First-principles data

Formula	Space group	Functional	3p-projected electron count per P site in the occupied bands	Band center ε_3p − E_VBM of occupied P states [eV]
ordered In0.875Ga0.125P	F-43m, #216	r²SCAN+rVV10	3.8	-2.63